Calculations on InAlN2 in P-4m2 with HSE06@PBE yield a calculated smallest direct gap of 2.253 eV. In the lab, Al0.5In0.5N (alloy, wurtzite, P63mc) shows an optical gap of 2.56 eV (film, sputtered on sapphire, degenerate n-type 10^20-10^21 cm-3, Burstein-Moss shifted).
With HSE06, we obtain for ordered Ga0.5Al0.5As in Pmm2, No. 25 (in the GaAlP2 lattice) a calculated smallest direct gap of 1.826 eV.
With PBEsol, we obtain for CaO3Zr in R-3c, No. 167 a calculated smallest direct gap of 3.870 eV.
Calculations on Al2InSe3 in C2/m, No. 12 (in the InAl2Te3 lattice) with MGGAC yield a calculated smallest direct gap of 2.191 eV.
Calculations on CCuNO in Cmcm, No. 63 with GW (G₀W₀@PBE) yield a calculated smallest direct gap of 3.486 eV.
With PBE0-1/3, we obtain for 10H-CSi in P3m1, No. 156 ([0001] axis strained by +1%, remaining dimensions unchanged) a calculated smallest direct gap of 5.501 eV. When unstrained CSi (3C, F-43m) is measured, the smallest direct gap is 5.8 eV (X5v-X1c critical point transition, assigned with band calculation, reflectivity).
With rev-vdW-DF2, we obtain for K2S3SeSnTh in Pm, No. 6 a calculated smallest direct gap of 1.586 eV.
With PBEsol+SOC, we obtain for AgTaCl6 in R-3 (at 0.5 GPa) a calculated smallest direct gap of 1.928 eV.
Calculations on K3H2F in I4/mmm with vdW-DF yield a calculated smallest direct gap of 4.251 eV.
Calculations on Al6AsP3Sb2 in P3m1, No. 156 (uniaxial strain ∥ [0001]: +0.5%) with LC-ωPBE yield a calculated smallest direct gap of 5.406 eV.
With HLE16, we obtain for AuRb3SSe in R3c, No. 161 a calculated smallest direct gap of 3.296 eV.
With r2SCANh, we obtain for BiS2Tl in R-3m, No. 166 a calculated smallest direct gap of 1.090 eV. Measurements on it find a band gap of 0.4 eV.
Calculations on HfPtS3Se in Cm, No. 8 with r2SCAN+rVV10 yield a calculated smallest direct gap of 0.808 eV.
With PBEsol, we obtain for AlCdCuS3 in Cm, No. 8 a calculated smallest direct gap of 0.727 eV.
Calculations on Cl6Cs2IrNa in Fm-3m, No. 225 with HSE06 yield a calculated smallest direct gap of 3.075 eV.
Calculations on Cd2Mg2STe2Se in Amm2 with Hartree-Fock+SOC yield a calculated smallest direct gap of 7.176 eV.